Computed values

KHCl2 (I4/mcm) by HSE06 => calculated min. direct gap 7.01 eV